clean Si(100)-p(2×2) asymmetric-dimer surface after addition of 13.5 F/nm², one impact of a neutral 50 eV Ar atom, polar angle 0°, aim 0.1 Å from highest Si, trajectory clearing an F at 0.8 Å above the top by 1.30 Å and an F at 0.6 Å above the top by 1.50 Å, T$_{slab}$ = 0 K by PBEsol on r²SCAN geometries (remark: not checked against measurements; the slab is thin for this impact; one trajectory, not a mean) -> lasting energy change (of the relaxed slab and whatever left it, at rest, over the untouched slab and the free projectile) 6.59 eV